Computed values

crystal  symmetry  system  theory  result
hexagonal YNbN$_{2}$S  P$\bar{6}$m2, #187  -0.5% uniaxial strain along [0001]  PBEsol  cell volume per atom 14.5 Å³ per atom
WTi3O8  P2/m  -  PBEsol  calculated band-gap energy 0.00 eV